First-principles data

Within PBE, hexagonal CMoSZr (space group P6_3mc, No. 186) (P3m1 ordering, 100% unlike pairs) (remark: doubtful: it includes the strain energy of another functional's geometry) is found to have an energy relative to the P-6m2 order with 100% unlike pairs of -6.639 meV/atom.